- amorphous Hf64Zr36 oxide: r2SCAN+rVV10 (remark: a learned potential made the glass; this method failed its lab check; its conductivities tend to be low) Allen–Feldman thermal conductivity κAF at room temperature 0.893 W m-1 K-1, 300 K thermal diffusivity 0.351 mm²/s
- melt-quenched amorphous Si₀.₅C₀.₃₁₉N₀.₁₈₁:H (6 at.% H, 2.497 g/cm3): r2SCAN+rVV10 (remark: a learned potential made the glass; this method failed its lab check; its conductivities tend to be low) Allen–Feldman thermal conductivity κAF at room temperature 1.10 W m-1 K-1, 300 K thermal diffusivity 0.578 mm²/s
- melt-quenched amorphous tin gallium indium zinc oxide (Ga/(Sn+Ga+In+Zn) = 0.29, In/(Sn+Ga+In+Zn) = 0.15, Zn/(Sn+Ga+In+Zn) = 0.14): r2SCAN+rVV10 (remark: a learned potential made the glass; this method failed its lab check; its conductivities tend to be low) Allen–Feldman thermal conductivity κAF at room temperature 0.839 W m-1 K-1, 300 K thermal diffusivity 0.328 mm²/s
- amorphous Si88Mg12 oxynitride with 59% N: r2SCAN+rVV10 (remark: a learned potential made the glass; this method failed its lab check; its conductivities tend to be low) Allen–Feldman thermal conductivity κAF at room temperature 1.22 W m-1 K-1, 300 K thermal diffusivity 0.590 mm²/s
- melt-quenched amorphous silicon phosphorus yttrium oxide (P/(Si+P+Y) = 0.26, Y/(Si+P+Y) = 0.23): r2SCAN+rVV10 (remark: a learned potential made the glass; this method failed its lab check; its conductivities tend to be low) Allen–Feldman thermal conductivity κAF at room temperature 0.689 W m-1 K-1, 300 K thermal diffusivity 0.369 mm²/s
- melt-quenched amorphous niobium tantalum zinc tellurium oxide (Ta/(Nb+Ta+Zn+Te) = 0.13, Te/(Nb+Ta+Zn+Te) = 0.13, Zn/(Nb+Ta+Zn+Te) = 0.08): r2SCAN+rVV10 (remark: a learned potential made the glass; this method failed its lab check; its conductivities tend to be low) Allen–Feldman thermal conductivity κAF at room temperature 0.713 W m-1 K-1, 300 K thermal diffusivity 0.334 mm²/s
- amorphous Bi2O3: r2SCAN+rVV10 (remark: a learned potential made the glass; this method failed its lab check; its conductivities tend to be low) Allen–Feldman thermal conductivity κAF at room temperature 0.456 W m-1 K-1, 300 K thermal diffusivity 0.242 mm²/s
- amorphous Al56Hf44 oxide: r2SCAN+rVV10 (remark: a learned potential made the glass; this method failed its lab check; its conductivities tend to be low) Allen–Feldman thermal conductivity κAF at room temperature 0.949 W m-1 K-1, 300 K thermal diffusivity 0.374 mm²/s
- amorphous C35H34Si31 at 2.326 g/cm³: r2SCAN+rVV10 (remark: a learned potential made the glass; this method failed its lab check; its conductivities tend to be low) Allen–Feldman thermal conductivity κAF at room temperature 0.951 W m-1 K-1, 300 K thermal diffusivity 0.475 mm²/s
- melt-quenched amorphous Ge–Te–Se (33 at.% Ge, 61 at.% Te and 6 at.% Se): r2SCAN+rVV10 (remark: a learned potential made the glass; this method failed its lab check; its conductivities tend to be low) Allen–Feldman thermal conductivity κAF at room temperature 0.134 W m-1 K-1, 300 K thermal diffusivity 0.112 mm²/s
- amorphous Al32La31Si25Zr12 oxide: r2SCAN+rVV10 (remark: a learned potential made the glass; this method failed its lab check; its conductivities tend to be low) Allen–Feldman thermal conductivity κAF at room temperature 0.767 W m-1 K-1, 300 K thermal diffusivity 0.358 mm²/s
- melt-quenched amorphous IGZO (Ga:In:Zn = 55:23:22): r2SCAN+rVV10 (remark: a learned potential made the glass; this method failed its lab check; its conductivities tend to be low) Allen–Feldman thermal conductivity κAF at room temperature 0.798 W m-1 K-1, 300 K thermal diffusivity 0.310 mm²/s